{"compound": "reaction of Ga(C2H5)3 with CH3SH to form Ga(C2H5)2(CH3S) and C2H6 in the gas phase", "method": "r2SCAN-D4//ωB97X-D3(BJ)", "remark": "the same calculation in ωB97M-V missed its lab check on activation energies", "singlet TS enthalpy relative to isolated reactants (T = 298 K) [kJ mol⁻¹]": 10.3}